Simulation summary

| Compound | Space group | System | Functional | Remark | VBM depth below vacuum [eV] |
|---|---|---|---|---|---|
| orthorhombic CdHgTe2 (cadmium mercury telluride) | Pnma | (001) face, 18.0 Å film | DFT-r2SCAN | - | 5.10 |
| MgLa2HfO6 | - | (11-20) film, about 11 Å thick | DFT-PBEsol | - | 5.87 |
| monoclinic SrSnS2 (strontium tin sulfide) | Cm | (010) face, 5.9 Å film | DFT-HSE06 | - | 4.14 |
| trigonal UCu2P2 (uranium copper phosphide) | P-3m1 | (11-20) face, 5.8 Å film | DFT-HSE06 | - | 4.16 |
| monoclinic Cs2AuCuSe2 (cesium gold copper selenide) | C2/m | (010) face, 8.1 Å film | DFT-HSE06 | - | 3.43 |
| SnPt2O6 | - | neutral O vacancy (next to 3 Pt) in a sheet, 27-atom cell | sX-LDA | doubtful: the run may have ended in a false, metastable or unconverged electronic or spin state | 8.62 |
| orthorhombic HfO2 (hafnium(IV) oxide) | Pmn21 | (100) face, 8.5 Å film | DFT-r2SCAN | - | 5.47 |
| monoclinic Pt3TiTeSe7 | Cm | 2D slab, 2 layers | rev-vdW-DF2 | doubtful | 5.48 |
| trigonal HgZn2Te3 (mercury zinc telluride) | P3m1 | (11-20) face, 8.8 Å film | DFT (LDA) | - | 5.37 |
| monoclinic Sc2Te3 (scandium sesquitelluride) | P21/m | (010) face, 4.1 Å film | DFT-HSE06 | - | 6.15 |
| LiCaAs | P4/nmm | (001) surface, 13.7 Å film | LAK | - | 2.84 |
| rhombohedral SnGe4S2Se3 (11-20) | R3m | 3.9 Å film | HISS | - | 5.56 |
| orthorhombic InScN2 (indium scandium nitride) | Pmc21 | (010) face, 12.2 Å film | DFT-PBEsol | - | 5.29 |
| GaAl4P2As3 | Imm2 | (100) surface, 4.0 Å film | DFT-HSE06 | - | 6.12 |
| orthorhombic TlOCl (thallium(III) oxychloride) | Pmmn | 2D slab, 3 layers | vdW-DF3-opt2 | - | 7.63 |
| KYbS2 | - | (11-20) film, about 8 Å thick, with Cs for the outermost K | DFT-PBEsol | 4f levels left out | 4.19 |